First-principles data

[r²SCAN+rVV10] Cd(0001) on MgCO3(10−14) (calcite structure) (remark: this method failed a lab check: a work of adhesion's change between two substrates): ideal work of separation = 0.340 J/m², work of adhesion (capped at twice the metal surface energy) = 0.341 J/m², equilibrium contact angle = 105 degrees
[r²SCAN+rVV10] film of MgB₄(100) (Pnma) on CuBS₂(110) (I-42d): ideal work of separation = 0.675 J/m², minimum interfacial distance = 1.77 Å, dipole potential step across the interface = -1.96 eV
[r²SCAN+rVV10] R-3c Ga2O3(01-12) on Cm AlGa3N4(010) [wurtzite (11-20)]: ideal work of separation = 3.25 J/m², minimum interfacial distance = 1.80 Å, dipole potential step across the interface = 0.199 eV
[r²SCAN+rVV10] Pm-3m Cu3Au(100) on Pnma NiSi(001): ideal work of separation = 3.37 J/m², minimum interfacial distance = 2.25 Å, contact potential difference (CPD) = -0.0821 eV
[r²SCAN+rVV10] film of CaTe(100) (Fm-3m) on Ca₄As₂O(001) (I4/mmm): ideal work of separation = 1.09 J/m², minimum interfacial distance = 3.00 Å, dipole potential step across the interface = 0.739 eV
[r²SCAN+rVV10] film of LaS(100) (Fm-3m) on CuGaTe₂(110) (I-42d) (remark: this method failed a lab check: work of separation): ideal work of separation = 1.10 J/m²
[r²SCAN+rVV10] film of TiSi(110) (Pnma) on GeTe(110) (Fm-3m) (remark: this method failed a lab check: work of separation): ideal work of separation = 1.37 J/m²
[r²SCAN+rVV10] film of InPO₄(010) (Cmcm) on Ca₅P₃O₁₂F(11-20) (P6₃/m): ideal work of separation = 1.27 J/m², minimum interfacial distance = 2.01 Å, dipole potential step across the interface = 2.19 eV
[r²SCAN+rVV10] I4/mmm Sr2ZnN2(001) on Pnma SrH2(001), fit 2: ideal work of separation = 0.896 J/m², minimum interfacial distance = 2.40 Å, dipole potential step across the interface = -0.903 eV
[r²SCAN+rVV10] I-4 Cu2ZnGeTe4(001) on P42/ncm AuBr(001): ideal work of separation = 0.260 J/m², minimum interfacial distance = 3.00 Å, dipole potential step across the interface = 0.342 eV
[r²SCAN+rVV10] film of Ti₈Se₃(20-1) (C2/m) on Au(110) (Fm-3m): ideal work of separation = 3.97 J/m², minimum interfacial distance = 2.61 Å, contact potential difference (CPD) = -1.53 eV
[r²SCAN+rVV10] film of BaPbO₃(001) (Imma) on BaSnO₃(110) (Pm-3m): ideal work of separation = 2.91 J/m², minimum interfacial distance = 2.05 Å, dipole potential step across the interface = 0.0409 eV
[r²SCAN+rVV10] film of Si(110) (Fd-3m) on AlN(11-20) (P6₃mc): ideal work of separation = 2.36 J/m², minimum interfacial distance = 1.80 Å, dipole potential step across the interface = 1.53 eV
[r²SCAN+rVV10] film of Os(10-10) (P6₃/mmc) on BaAl₂Te₄(100) (P4/nbm) (remark: this method failed a lab check: work of separation): ideal work of separation = 1.94 J/m²
[r²SCAN+rVV10] P-6m2 NbN(10-10) on F-43m AlP(110) (remark: this method failed a lab check: work of separation): ideal work of separation = 0.686 J/m²
[r²SCAN+rVV10] film of KSmS₂(10-14) (R-3m) on HfS₃(001) (P2₁/m): ideal work of separation = 0.302 J/m², minimum interfacial distance = 3.29 Å, dipole potential step across the interface = -0.0763 eV
[r²SCAN+rVV10] film of Cs₂TeBr₆(111) (Fm-3m) on TlI(001) (Cmcm): ideal work of separation = 0.273 J/m², minimum interfacial distance = 3.50 Å, dipole potential step across the interface = -0.457 eV
[r²SCAN+rVV10] film of PtSe₂(0001) (P-3m1) on SnO₂(110) (P4₂/mnm), lattice match 2 (remark: this method failed a lab check: work of separation): ideal work of separation = 0.459 J/m²
[r²SCAN+rVV10] film of Al(100) (Fm-3m) on V(100) (Im-3m): ideal work of separation = 3.84 J/m², minimum interfacial distance = 2.54 Å, contact potential difference (CPD) = 0.555 eV
[r²SCAN+rVV10] film of LaNi₂(110) (Fd-3m) on KNdS₂(10-14) (R-3m) (remark: this method failed a lab check: work of separation): ideal work of separation = 0.993 J/m²
[r²SCAN+rVV10] film of CoSi₂(110) (Fm-3m) on SrRuO₃(010) (Pnma): ideal work of separation = 3.31 J/m², minimum interfacial distance = 1.68 Å, contact potential difference (CPD) = 0.167 eV
[r²SCAN+rVV10] film of SrMg(100) (Pm-3m) on TaN(100) (Fm-3m): ideal work of separation = 1.70 J/m², minimum interfacial distance = 2.07 Å, contact potential difference (CPD) = 0.284 eV
[r²SCAN+rVV10] film of BaTe(100) (Fm-3m) on CdTe(110) (F-43m): ideal work of separation = 0.291 J/m², minimum interfacial distance = 2.95 Å, dipole potential step across the interface = -1.09 eV
[r²SCAN+rVV10] film of La₄Ti₃O₁₂(10-14) (R-3) on TiO₂(112) (I4₁/amd), lattice match 2: ideal work of separation = 1.39 J/m², minimum interfacial distance = 1.83 Å, dipole potential step across the interface = -2.52 eV
[r²SCAN+rVV10] P-43m Cu3TaTe4(100) on Pm-3m ScF3(110), fit 2: ideal work of separation = 0.331 J/m², minimum interfacial distance = 1.93 Å, dipole potential step across the interface = -1.67 eV
[r²SCAN+rVV10] film of NiB(010) (Cmcm) on LiPb(01-12) (R-3m), lattice match 2: ideal work of separation = 1.80 J/m², minimum interfacial distance = 2.40 Å, contact potential difference (CPD) = 1.32 eV
[r²SCAN+rVV10] film of HoS(100) (Fm-3m) on CrB₄(101) (Pnnm): ideal work of separation = 2.37 J/m², minimum interfacial distance = 2.63 Å, contact potential difference (CPD) = -2.94 eV
[r²SCAN+rVV10] film of Ag(100) (Fm-3m) on Sr₂Ta₂O₇(010) (Cmcm), lattice match 2 (remark: this method failed a lab check: work of separation): ideal work of separation = 0.619 J/m²
[r²SCAN+rVV10] film of MgB₂(10-11) (P6/mmm) on Yb(110) (Fm-3m): ideal work of separation = 2.18 J/m², minimum interfacial distance = 2.53 Å
[r²SCAN+rVV10] film of CoSi₂(110) (Fm-3m) on NaAlF₄(010) (Cmcm), lattice match 2 (remark: this method failed a lab check: work of separation): ideal work of separation = 0.284 J/m²
[r²SCAN+rVV10] I4/mmm In(101) on P4/mmm MnAl(001): ideal work of separation = 2.27 J/m², minimum interfacial distance = 2.75 Å, contact potential difference (CPD) = 0.138 eV
[r²SCAN+rVV10] film of Zr₅Te₆(10-11) (P-3m1) on NdSe(100) (Fm-3m): ideal work of separation = 0.656 J/m², minimum interfacial distance = 2.84 Å, contact potential difference (CPD) = 1.61 eV